AsNbPTa in Imm2, No. 44 (+1.6% (001) biaxial strain) was studied in PBE, where its volume equals 17 Å³ per atom.